Calculated properties

We ran hybrid DFT (HSE06) on Lu2RuO6 (No. 15) and found that its formation enthalpy is -2.36 eV/atom. We ran r²SCAN+rVV10 on ErYO2(SeO4) (Cc) and found that its formation enthalpy is -2.64 eV/atom. When La2Co3O7 (P21) is calculated with DFT (r2SCAN), the formation enthalpy is -2.24 eV/atom. When ordered Mg0.5Zn2.5Os (No. 38) is calculated with DFT (r2SCAN), the formation enthalpy is 0.10 eV/atom. We ran DFT (r2SCAN) on SrTiNb2N5 (No. 6) and found that its formation enthalpy is -1.32 eV/atom. We ran DFT (r2SCAN) on BaBiCuF7 (No. 129) and found that its formation enthalpy is -2.82 eV/atom. When LuNi4Sn2 (No. 140) is calculated with DFT (r2SCAN), the formation enthalpy is -0.35 eV/atom. We ran r²SCAN+rVV10 on LaHfO2(AsO4) (No. 15) and found that its formation enthalpy is -3.02 eV/atom. We ran DFT (r2SCAN) on Zr2Mo6N3 (No. 51) and found that its formation enthalpy is -0.69 eV/atom. When InGe3N5 (No. 4) is calculated with DFT (r2SCAN), the formation enthalpy is -0.08 eV/atom. We ran r²SCAN+U on Ni3NbO6 (R3) and found that its formation enthalpy is -1.75 eV/atom. We ran r²SCAN+rVV10 on NiZrSe5 (Pmn21) and found that its formation enthalpy is -0.82 eV/atom. When Co5Si3 (No. 140) is calculated with DFT (r2SCAN), the formation enthalpy is -0.29 eV/atom. We ran r²SCAN+rVV10 on Ca2Bi2(PO4)3Cl (No. 1) and found that its formation enthalpy is -2.47 eV/atom. We ran DFT (r2SCAN) on Lu3Co4Tl3 (No. 65) and found that its formation enthalpy is -0.17 eV/atom. When Cu3FeGaRh3O9 (No. 156) is calculated with r²SCAN+U, the formation enthalpy is -1.16 eV/atom. We ran r²SCAN+rVV10 on AuSnBO4 (P21/c) and found that its formation enthalpy is -1.68 eV/atom. We ran HSE06+D3 on AgSbTe3 (No. 5) and found that its formation enthalpy is -0.07 eV/atom. We ran r²SCAN+U on SrMn3O4 (P4/mmm) and found that its formation enthalpy is -2.02 eV/atom. When Ba2HfTiS6 (No. 14) is calculated with r²SCAN+rVV10, the formation enthalpy is -2.04 eV/atom. We ran DFT (r2SCAN) on Sr3ThFe4Sn12 (No. 223) and found that its formation enthalpy is -0.16 eV/atom. We ran r²SCAN+rVV10 on SnMo2O5 (No. 14) and found that its formation enthalpy is -1.97 eV/atom. When MnOs2B2 (No. 164) is calculated with DFT (r2SCAN), the formation enthalpy is -0.17 eV/atom. When CsRbKAuPb3Sn (Pmn21) is calculated with r²SCAN+rVV10, the formation enthalpy is -0.36 eV/atom.